BaSn2O3 in C2/c, (110) surface, 5.0 Å film by DFT-PBEsol → ionization potential 4.69 eV
(101)-oriented tetragonal Ru2WTa3 surface in P4/mmm, 9.0 Å thick film by PBEsol+DMFT → calculated band gap E_g 0.00 eV
monoclinic Sc10Sb5As3Se2 in Pm by HISS → V/N 22.8 Å^3/atom
rhombohedral diarsenic tritelluride, freestanding sheet, layer count 2 by PBEsol+D3 → electron affinity (EA) 4.28 eV
W2Rh3Zn in P4/mmm, neutral W-on-Zn antisite, 24-atom cell by r2SCAN+SOC → DOS within ~0.4 eV of E_F 0.459 states/eV per atom
orthorhombic SnHgSr in Cmc21, neutral Hg vacancy (V_Hg), 24-site supercell by DFT-HSE06 → DOS within ~0.4 eV of E_F 0.257 states/eV per atom
KAgCO3 in Ibca, F substituting for O (4-fold site), 1 in 12 by r2SCAN+D3(BJ)-ATM → substitution energy E_sub 1.15 eV
trigonal Ti6NO2 in P-31m by DFT-r2SCAN → DOS within ~0.2 eV of E_F 0.634 states/eV per atom
brownmillerite-type C2A, substitutional Na impurity at the Al site (Na_Al) (4-fold site), substitution level 1/8 by AM05 (remark: doubtful: the moment doesn't fit the electron count, so bands are partly filled on this k-mesh) → total spin magnetic moment of the cell 1.778 μ_B, largest local magnetic moment (spin contribution) 0.398 μ_B
Rb2SrSn2Se4 in C2/m by DFT-r2SCAN → V/N 33.4 Å^3/atom
rhombohedral Cu6Ag in R-3, substitutional Zn impurity at the Ag site (Zn_Ag), substitution level 1/4 by DFT-PBEsol → DOS within ~0.4 eV of E_F 0.297 states/eV per atom
triclinic Sc3Lu5C6 in P1 by AM05 (remark: doubtful: the result may have an error that comes from the set-up or the analysis) → average electron effective mass 0.27 m₀
tetragonal iron orthovanadate (FeVO4) in I-4m2, substitutional Cl impurity at the O site (Cl_O), substitution level 1/16 by DFT-HSE06 → calculated largest E_g near the Fermi energy 1.720 eV, calculated gap between the highest occupied and lowest unoccupied levels 0.866 eV, total spin magnetic moment of the cell 0.999 μ_B, largest local magnetic moment (spin contribution) 4.104 μ_B [lab value: undoped FeVO4 (phase I, P-1): band gap = 2.1 eV]
(110)-oriented monoclinic In4Au5Ni surface in C2/m, 11.8 Å thick film by SG4 (remark: doubtful: it includes the strain energy of another functional's geometry) → surface energy per unit area 0.87 J/m²
Sc3FeSi3 in C2/m, Hf substituting for Sc (10-fold site), 1 in 18 by HISS → DOS within ~0.4 eV of E_F 0.369 states/eV per atom
Fe2RhAu in I4/mmm, (100) surface, 3.8 Å film by MS-B86bl → calculated band gap E_g 0.00 eV